| Compound | Space group | Method | Result |
|---|---|---|---|
| monoclinic MnHC2O3 | P21/c | DFT (r2SCAN) | d(log moment)/d(log volume) 0.05; incompressibility K 47.3 GPa |
| CuAu-ordered GaAs0.5P0.5 | - | DFT (r2SCAN) | m* of holes parallel to the (001) plane 0.38 m0; mh* along c 0.40 m0 |